Calculated properties

Boltzmann equation in PET-MAD, on a structure that the potential relaxed and DFT didn't gives KTl2Pt2Ir3Te10 (C2/m) (temperature: 300) an average κL at 300 K (MLIP, BTE) of 0.93 W m-1 K-1, a MLIP-BTE lattice thermal conductivity κL in the best-conducting direction at 300 K of 1.43 W m-1 K-1, a lattice contribution to the thermal conductivity at 300 K, minimized over direction (Boltzmann equation, ML interatomic potential) of 0.22 W m-1 K-1, a κL anisotropy (max/min) at 300 K from the phonon BTE with an ML potential of 6.58, a κL,avg (300 K, isotopically pure, BTE, MLIP) of 0.94 W m-1 K-1 and a MLIP-predicted mean relative line width of the phonon modes at 300 K from the Peierls-Boltzmann equation of 2.37 %.
r2SCAN meta-GGA predicts that hexagonal barium niobium oxide BaNbO₃ (P6₃/mmc, no. 194) has a volumetric mass density of 6.52 g/cc, an energy relative to competing phases of 41 meV atom⁻¹, an E_coh per atom of 6.47 eV per atom and a Fermi-level density of states of 0.22 per eV per atom.
HSE06 hybrid DFT gives orthorhombic potassium silver aluminum arsenide K₂AgAlAs₂ (Ibam, no. 72) a theoretical lowest direct bandgap of 1.98 eV, a volumetric mass density of 3.61 g/cc and an energy relative to competing phases of 30 meV atom⁻¹.
r2SCAN, with independent particles gives orthorhombic lead copper indium oxide Pb₂Cu₃InO₇ (Pmmm, no. 47) (gap: HSE06) an absorber thickness for OD = 3 at λ = 193 nm of 74 nm, a thin-film refractive index (n) at λ = 193 nm of 1.85 and a thin-film extinction coefficient (k) at λ = 193 nm of 1.45.
r2SCAN meta-GGA predicts that tetragonal intermetallic Ir₅Sn₆Bi (I4mm, no. 107) has a volume of 20.3 Å³/atom.
r2SCAN+U+rVV10 gives CuAlF5 (C2/c) a maximum on-site magnetic moment of 0.82 μB, a net magnetization of 0.00 T and an energy of the lowest non-ferromagnetic order relative to the ferromagnetic state of -1 meV per magnetic atom.
Meep, on r2SCAN with the gap of HSE06 predicts that orthorhombic Hf₃TiO₂N₄ (Ibca, no. 73) (gap: HSE06, wavelength: 2000, pitch: 900, height: 1000) has a flat-lens zone efficiency η under 2000 nm illumination of 68 %.
Meep, on r2SCAN+D4 gives trigonal Hf₄C₃Cl₂ (P3̄m1, no. 164) a wire-grid polarizer extinction ratio at 193 nm of 37.2 dB and a transmittance of the wire-grid polariser at a wavelength of 193 nm of 28 %.